First-principles data

r²SCAN+rVV10//rev-vdW-DF2 predicts that the reaction CH₃C(CH)O* + O* → CH₃C(C)O* + OH* on the Pt(111) surface (remark: the same calculation in rev-vdW-DF2 missed its lab check; a lower path, on which other bonds change too, may exist) has an Ea relative to separately adsorbed reactants of 1.52 eV.